Calculated properties

At the r²SCAN+rVV10 level, atomic I adsorbed on hydroxylated α-Al2O3(0001), with 15.3 bridging OH per nm² (coverage 0.73 per nm²) shows a shortest bond from adsorbate I to surface O of 2.63 Å and a shortest hydrogen bond (O-H···I, from the surface's H to the acceptor) of 2.83 Å.